Calculated properties

monoclinic Ca2Ti3O8 (C2/m)
functional: HSEsol
remark: without LO-TO splitting
highest phonon wavenumber at q = 0 (without LO–TO splitting): 721 1/cm

cubic La3Sc5O12 (Ia-3d)
functional: HSE06+D3
remark: without LO-TO splitting
highest phonon wavenumber at q = 0 (without LO–TO splitting): 743 1/cm

Li2FeSiO4 (Pmn21)
functional: r²SCAN+U
remark: without LO-TO splitting
highest phonon wavenumber at q = 0 (without LO–TO splitting): 926 1/cm

Hg3BeTe4 (P-43m)
functional: r²SCAN+rVV10
remark: without LO-TO splitting
highest phonon wavenumber at q = 0 (without LO–TO splitting): 394 1/cm